orthorhombic NaCdVO<sub>4</sub> (Cmcm, orthorhombic) | r2SCAN + SOC | valence spin splitting 0.00 meV | valence spin splitting coefficient α 0.00 eV Å | conduction spin splitting 0.00 meV | conduction spin splitting coefficient α 0.00 eV Å